TiMoSiGe in Pmm2, Bi substituting for Ge, 1 in 8
functional: r2SCAN
energy of substitution: 1.62 eV

Ta5Nb3C2N2 in P3m1, V substituting for Nb (site 1 of 3), 1 in 12
functional: r2SCAN+rVV10
energy of substitution: 0.35 eV